Simulation summary

| formula | symmetry | functional | formation energy per atom [eV per atom] | experiment |
|---|---|---|---|---|
| Ba2U2O7 | Imma | r2SCAN+U | -3.54 | Ba2U2O7 (phase not stated): formation enthalpy = -3740 kJ/mol (298.15 K, solution calorimetry) |